DFT results

According to r2SCAN+rVV10, CaMg3ZnO5 in R3m, #160 has a bulk modulus of 160 GPa.
According to GGA-PBEsol, VMoAl3Si in Pc, #7 has a bulk modulus of 154 GPa.